First-principles data

formula; theory; Ta-C distance in the transition state (breaking bond) [Å]; magnitude of the transition state's imaginary frequency (rigid slab) [cm-1]; net Bader charge on the adsorbate in the transition state [e]; zero-point correction to the forward barrier [eV]
Ta(C₂H₄)F₄* dissociation to TaF₄* + C₂H₄* on Al₃Ta(110)-Al; rev-vdW-DF2; 2.59; 109; -1.92; -0.01